Calculated properties

Compound; Space group; System; Method; Remark; Result
tetragonal W2N; I41/amd; free-standing wire, 0.78 nm across and running along [110],, 24 atoms per unit cell, composition W16N8, T = 300 K, transport along the wire axis; RPBE on rescaled r²SCAN geometries; "not checked against measurements; partly reconstructed from the ideal cut; functionals differ widely on its moments; its moments gain little, and may vanish with more k-points"; "Sharvin conductance 1.56 G₀; ballistic conductance per unit cross-sectional area 0.248 ×10¹⁵ S/m²; ballistic G/A as a fraction of the bulk value 0.285; electrical conductivity normalized to the bulk value for the same constant relaxation time 0.0959; majority-spin fraction of the ballistic conductance 64 %"
interstitial H defect near the a-SiO2/β-Ga2O3 interface with (-201) orientation; -; 5.9 Å into the amorphous SiO2 from interface 2, bonded to 1 O at charge +1, bonded to 1 Si at charge -1, Fermi level at the VBM of β-Ga2O3, against H2 molecules; DFT (r2SCAN); "one site in one model; its depth differs with its charge; not checked against measurements"; E_f (q = +1) -1.89 eV
α-quartz GeO2; -; (H_i–H_i) defect complex, charge +1, spin 1/2, about C1 symmetry, nucleus: O with 2 Ge at 1.73 to 1.74 Å, 1.74 Å from the atom with the most spin; DD-PBE0 on HSE06 geometries; this charge is never the stable one; "isotropic ¹⁷O HFCC -113 MHz; electron–nuclear dipolar coupling constant T for ¹⁷O (A∥ = A_iso + 2T) -7.64 MHz; nuclear quadrupole coupling constant of ¹⁷O -8.40 MHz; Voronoi spin population of the atom 0.051 electrons"
HfS2; P-3m1; 1T polytype, in shear on (0001) along [1-100], other stresses relaxed; r²SCAN+rVV10; the indices depend on the axes' setting, which may be turned 180° about c from the usual one; minimum acoustic wave modulus ρv_min² (7% shear strain) 2.0 GPa
CHCCHCO(ads) on RuAl(110) with Al/Ru termination; -; -; detailed balance with unit sticking on r²SCAN+rVV10//rev-vdW-DF2; "the same calculation in rev-vdW-DF2 missed its lab check on binding energies; the slab's lower magnetic state isn't used"; "log₁₀ of the desorption rate coefficient in s⁻¹ at 200 °C -30.6; log₁₀ of the desorption rate coefficient in s⁻¹ at 300 °C -21.8; log₁₀ of the desorption rate coefficient in s⁻¹ at 400 °C -15.6"
aqueous-phase scission of the silicon–oxygen bond in Si(OSiH3)(OH)F-OSiH3 (a molecular model for SiO2) by the H2PO4⁻ ion; -; 3 extra explicit H2O, [etchant] = 1 M, associative pathway; r²SCAN-D4/SMD//B3LYP-D4; this method missed its lab check; "ΔGRC relative to isolated reactants (T = 25 °C) -6.0 kJ/mol; Gibbs free energy of the first transition state (Si-O bond formation) relative to the separated reactants at 25 °C 16.5 kJ/mol; ΔG of the adduct intermediate with respect to the separate reactants at 25 °C 9.9 kJ/mol; free energy of the second transition state (Si–O bond breaking and hydrogen transfer) with respect to the isolated reactants at 25 °C 29.7 kJ/mol; Gibbs free energy of the product complex relative to the separated reactants at 25 °C 11.0 kJ/mol"
an adatom of Te on free-standing monolayer 2H-WSe2; -; -; rev-vdW-DF2; such values missed their lab check; "charge-state transition level (0/-) referenced to the VBM 1.69 eV; charge-state transition level (0/-) under the CBM -0.09 eV; ε(0/-1) − E_vac -3.63 eV"
one O2 molecule on a suspended h-BN monolayer with an H-passivated 13-atom hole (three rings sharing one B), one H on each of its 9 rim atoms; -; -; RPBE-D3(0) on r²SCAN+rVV10 geometries; r2SCAN+rVV10 missed its lab check on the few such cases measured; E_ads (physisorption, negative = bound) -0.115 eV
zinc-blende ZnSe; F-43m; (V_Se–In_Zn) defect complex, charge +1, atom: In with 3 Se at 2.83 to 2.84 Å and 3 Zn at 3.55 to 3.62 Å, part of the defect; HSE06 ΔSCF on r²SCAN geometries; such values missed their lab check, which had only other elements; In 3d binding energy minus that of indium substituting for zinc in charge state +1 -0.73 eV
ZrO2:Pr (12.5 cat%) in the monoclinic P21/c phase with compensating V_O on 3.12% of sites; -; σ = 0, single SQS configuration, Zr28Pr4O62; r²SCAN+rVV10; -; "average Z*_Born(Pr) 4.16 e; average Z*_Born(Zr) 5.25 e; average Z*_Born(O) -2.64 e"
In-Ga-Zn oxide (amorphous, 1:4:1 metal atomic ratio); -; "In atom (bonded to 5 O; 3.99 Å from the defect) at an O vacancy holding two H (charge +2; as one H on metal and a hydroxyl; the missing O was bonded to 2 Ga and 1 Zn; nearest metals Ga at 1.8 Å, Ga at 1.9 Å, Zn at 2.6 Å, Ga at 2.9 Å and Ga at 3.7 Å)"; DFT (r2SCAN); "not checked against measurements; a learned potential made the glass; without the cell's charged background, about 0.2 eV higher per unit of positive charge; with the core hole its sign may differ"; "initial-state contribution to the In 1s binding energy shift from the average over In atoms in the defect-free film -0.12 eV; initial-state In 1s core-level binding energy shift relative to the same atom in the defect-free structure 0.24 eV"
zinc-blende GaP; -; Cl_P, total magnetization (μB): 0 for q = +2, 1 for q = +1; r²SCAN + one-dimensional multiphonon theory with HSE06 coupling; "one charge is never the lowest (negative U); other routes probably dominate; such values missed their lab check badly, and real capture can be far faster"; σn(T = 300 K) for direct multiphonon capture of an electron at a defect of charge +2 3.7e-21 cm²
alpha-quartz SiO2; P3221; Sn on Si's site next to a vacancy of Si, net spin 0 μB at charge 0 and 1 μB at charge -1; DD-r²SCAN; "a lower electronic state was found; the same atoms are lower as another defect; such values missed their lab check"; "classical (Franck-Condon) emission energy for radiative electron capture at charge 0 2.54 eV; optical ionization energy (vertical) for hole detrapping from charge 0 8.04 eV"
Zr-doped rock-salt MgO with 2 Mg vacancies (2 Zr for Mg in 16 formula units); -; lowest in energy of the arrangements tried, relaxed to σij = 0, C2/m space group; r²SCAN+rVV10; not checked against measurements; "O character of the VBM 0.96; CBM Zr fraction 0.75; CBM O fraction 0.23"
amorphous indium-zinc oxide (2:1 In:Zn); -; "O atom (bonded to 1 In and 3 Zn; 3.51 Å from the defect) at an O vacancy (charge +2; the missing O was bonded to 2 In and 2 Zn; nearest metals Zn at 2.1 Å, In at 2.4 Å, Zn at 2.5 Å, In at 2.7 Å and In at 3.2 Å)"; HSE06 on r²SCAN geometries; "such values missed their lab check; a learned potential made the glass; the sign means little, as η is near 1"; C_Q(¹⁷O) -2.42 MHz
amorphous indium-zinc oxide (5:1 In:Zn); -; O atom (bonded to 3 In at 2.09 to 2.13 Å) (the higher in coupling of 2 such), melt-quench model no. 6, without defects; LAK on r²SCAN geometries; "such values missed their lab check; a learned potential made the glass"; C_Q(¹⁷O) 5.21 MHz
the aqueous cleavage of the Si-F bond of Si(SiH3)3-F (a cluster model of silicon after a halogen's etch) by water; -; 6 further explicit waters, in pure water, associative path; PBE0-D3(BJ)/SMD//B3LYP-D4; "this method missed its lab check; rough, as its top isn't a saddle"; lg(k/s⁻¹) per bond from Eyring theory in pure H2O at 25 °C 3.2
In-Ga-Zn oxide (amorphous, 5:1:3 metal atomic ratio); -; "O atom (bonded to 1 In, 1 Ga and 2 Zn; 3.94 Å from the defect) at interstitial H (charge +1; as a hydroxyl; nearest metals In at 2.6 Å, In at 2.6 Å, In at 2.7 Å, In at 2.7 Å and In at 2.8 Å)"; LAK on r²SCAN geometries; "such values missed their lab check; a learned potential made the glass"; C_Q(¹⁷O) 2.61 MHz
Ru(0001) with its terrace covered by 4.0 O per nm²; -; etch step *RuO3 + *O → RuO4(g) (the Ru is an adatom, and takes O from the terrace), lateral cell area of 1.01 nm²; RPBE//r²SCAN+rVV10; "not checked against measurements; a lower path may exist; other bonds change too; the saddle may be that of another motion"; overall energy barrier, desorption included (largest energy rise from any state to any later state) 2.78 eV
beta-Ga2O3; C2/m; (V_Ga–S_O) defect complex, 4 O around the Ga site (mean 1.84 Å) and 3 Ga around the O site (mean 1.91 Å), M = 0 μ_B for charge -1, 1 μ_B for charge -2, charge -1 in its metastable form; hybrid DFT (HSE06); "the same atoms are lower as another defect; one charge is never the lowest (negative U)"; "charge-state transition level (-/2-) referenced to the VBM 2.69 eV; charge-state transition level (-/2-) under the CBM 1.51 eV"
V-substituted 4H-SiC (P63mc, 2.78% of C atoms replaced, dopant density 1.3×10²¹ cm⁻³); -; periodic array of neutral dopants, hexagonal site beside 4 Si, at the undoped r2SCAN lattice, site symmetry m, no SOC; TASK on r²SCAN geometries; "not checked against measurements; another form is close in energy, and other methods may prefer it"; "mean energy of the minority-spin V d level in the conduction band above the valence band edge 4.01 eV; onset of the minority-spin V d-derived conduction-band states above the VBM 3.24 eV; upper edge of the minority-spin vanadium d level in the conduction band above the valence-band maximum 5.09 eV; electron filling of the minority-spin vanadium d level within the conduction band 0.0 %; V weight of the minority-spin V d level in the CB 41 %"
In-Ga-Zn oxide (amorphous, 1:2:1 metal atomic ratio); -; nearest metal to an H on metal at an O vacancy holding one H (charge +1); LAK ΔSCF on r²SCAN geometries; "not checked against measurements; a learned potential made the glass; without the cell's charged background, about 0.2 eV higher per unit of positive charge; some sites include a lasting rearrangement of the glass"; "lowest Zn 2p chemical shift from the mean zinc binding energy in the defect-free film (4 sites where the atom is zinc) -0.29 eV; highest zinc 2p binding-energy shift among the 4 sites occupied by zinc, with that element's mean in the defect-free film taken as zero 0.54 eV"
wurtzite AlN; P63mc; S on N's site next to Zr on Al's site, in its lowest form at each charge; DFT (r2SCAN); not checked against measurements; "charge-state transition level (+/0) referenced to the VBM 3.80 eV; linear pressure coefficient of ε(+1/0) − E_VBM 4 meV/GPa; pressure derivative of the (+1/0) level depth below the conduction-band minimum 38 meV/GPa"
3C-SiC (F-43m) with O on 3.12% of the C sites (1.5×10²¹ cm⁻³); -; periodic array of neutral dopants, at the undoped r2SCAN lattice, site symmetry 3m, no spin-orbit coupling; TASK on r²SCAN geometries; "the same calculation in HSE06 missed its lab check; another form is close in energy, and other methods may prefer it"; "optical effective mass for the same electron doping modeled by a rigid Fermi-level shift in the undoped host 0.385 m_0; rigid-band unscreened plasma energy of the pristine host at equal electron density 3.29 eV"
the reaction MoCl5* → MoCl4* + Cl* on Si-terminated tetragonal MoSi2(112) precovered with 19.4 Mo per nm²; -; 1.24 nm² cell; r²SCAN+rVV10//rev-vdW-DF2; "this method puts whole depositions too far uphill; the surface itself rearranges; the layer rearranges into a lower form than its reference; an adsorbed state may be short-lived; it may split as it lands"; reaction energy at infinite separation of the adsorbed species -1.96 eV
In-Ga-Zn oxide (amorphous, 2:3:1 metal atomic ratio); -; "In atom (with a share of the trapped electrons; neighbours O at 2.11, 2.17 and 2.20 Å; nearest metal In at 2.98 Å; 2.42 Å from the defect) at interstitial H (charge -1; as a hydroxyl; nearest metals Zn at 2.2 Å, In at 2.4 Å, In at 2.6 Å, In at 2.8 Å and Ga at 3.3 Å)"; LAK ΔSCF on r²SCAN geometries; "not checked against measurements; a learned potential made the glass; metals trap two of the electrons, and in HSE06 such forms are almost never as stable as charge +1; without the cell's charged background, about 0.2 eV higher per unit of positive charge"; In 3d core-level binding energy shift relative to the In average in the defect-free film -0.22 eV
interstitial Ga in amorphous WO3; -; charge q = +3, EF − E_VBM = Eg/2, mean of the per-cell minimum-energy sites; PBEsol on r²SCAN geometries; "not checked against measurements; a learned potential made the glass; the glass settled further in some cells"; "insertion energy relative to bulk Ga -4.60 eV; solution energy relative to a free Ga atom -7.67 eV"
gas-phase ligand exchange Hf(N(CH3)2)3Cp + AlH3 → HfH(N(CH3)2)3 + AlH2Cp; -; -; ωB97M-V//ωB97X-D3(BJ); not checked against measurements; enthalpy of the singlet transition state for step 1 of 2 relative to the separated reactants at 298 K -10.8 kJ/mol
thermal ALD of Ir on Ir(111) using IrH(PF3)4 and O2; -; doses: 10 Pa for 2 s then 100 Pa for 10 s, with 5 s purges; a mean-field microkinetic model on r²SCAN+rVV10//rev-vdW-DF2 (worse than guessing on published processes); "this model missed its lab check; self-limited growth; growth that counts as self-limited may still rise with the dose"; net number of Ir atoms deposited per unit area per cycle at 400 °C 0.68 atoms/nm²
4H-SiC; P63mc; interstitial Pt, 4H polytype, charge +1, spin 1/2, about C1 symmetry, nucleus: Si with 4 C at 1.85 to 1.93 Å and 1 Pt at 2.53 Å, 1.87 Å from the atom with the most spin; DD-PBE0 on HSE06 geometries; the isotropic part lacks core polarization; "Si-29 contact hyperfine constant 13.3 MHz; anisotropic part b of the silicon-29 hyperfine interaction (where A∥ = a + 2b) 0.73 MHz"
the aqueous equilibrium [Hf(C2H4NO2)2(OH)2(H2O)] ⇌ [Hf(C2H4NO2)2(OH)3]⁻ + H⁺; -; ligand, in any protonation state: glycinate; r²SCAN-D4/SMD//B3LYP-D4 with 12 explicit outer waters; "the same calculation in ωB97M-V/SMD missed its lab check; the method's mean absolute error on like measurements is 2.6 log units"; negative base-10 logarithm of the acid dissociation constant at 25 °C 4.8
Ge(111):H; -; neutral In atom on Ge's site, 1.25 nm² slab cell; rev-vdW-DF2//r²SCAN+rVV10; r2SCAN+rVV10 missed its lab check; "segregation energy from layer 8 to the surface layer, negative if favorable 0.08 eV; energy change on moving the substituent from the eighth atomic layer to the second (negative if favourable) -0.03 eV; segregation energy from the eighth atomic layer to the third atomic layer (negative if favourable) -0.07 eV; energy of the substituent in layer 4 relative to layer 8 (negative if favourable) 0.00 eV; segregation energy from layer 8 to the surface layer, with the site's H released as ½ H2 gas (negative if favorable) 0.24 eV"